Relaxed structures from a DFT study of the gas-phase abstraction Pt(CH3)2(cod) + O → Pt(CH2)(CH3)(cod) + OH; cod: 1,5-cyclooctadiene

They can include metastable forms and fragments. Learned potentials proposed many of the starting structures.

The products' complex (10 C, 18 H, 1 O and 1 Pt atoms, triplet), relaxed in ωB97X-D3(BJ):
30
pbc="F F F"
Pt -0.188 0.312 -0.976
C 0.967 0.347 -2.67
H 2.034 0.381 -2.394
H 0.745 1.214 -3.307
H 0.774 -0.567 -3.256
C -1.707 0.939 -2.101
H -2.083 0.342 -2.942
H -2.062 1.974 -2.025
H 0.3 2.758 -1.507
C -1.561 -0.592 0.659
H -2.468 -0.772 0.073
C -1.293 0.711 1.01
H -2.001 1.478 0.681
C -0.232 1.188 1.973
H -0.637 1.182 3.001
H -0.025 2.233 1.708
C 1.092 0.399 1.93
H 1.043 -0.488 2.578
H 1.881 1.037 2.353
C 1.533 -0.025 0.539
H 2.303 0.593 0.071
C 1.23 -1.226 -0.06
H 1.832 -1.522 -0.925
C 0.339 -2.316 0.503
H 0.939 -2.986 1.146
H 0.001 -2.931 -0.346
C -0.893 -1.811 1.276
H -0.632 -1.589 2.32
H -1.634 -2.625 1.319
O 0.403 2.364 -0.631

The reactants' complex (10 C, 18 H, 1 O and 1 Pt atoms, triplet), relaxed in ωB97X-D3(BJ):
30
pbc="F F F"
Pt 0.094 0.568 -0.838
C 1.32 0.574 -2.481
H 1.393 1.584 -2.905
H 0.92 -0.111 -3.248
H 2.333 0.245 -2.199
C -1.13 1.816 -1.922
H -1.423 1.323 -2.863
H -2.044 2.067 -1.358
H -0.605 2.749 -2.169
C -1.616 -0.167 0.517
H -2.488 0.046 -0.11
C -1.016 0.899 1.148
H -1.443 1.893 0.981
C 0.042 0.832 2.225
H -0.44 0.743 3.215
H 0.563 1.799 2.204
C 1.084 -0.289 2.045
H 0.725 -1.233 2.479
H 1.981 -0.017 2.621
C 1.506 -0.532 0.605
H 2.479 -0.13 0.309
C 0.916 -1.446 -0.249
H 1.488 -1.747 -1.131
C -0.286 -2.316 0.061
H 0.049 -3.236 0.574
H -0.709 -2.641 -0.902
C -1.39 -1.626 0.884
H -1.176 -1.699 1.959
H -2.333 -2.173 0.729
O 1.208 2.225 -0.179
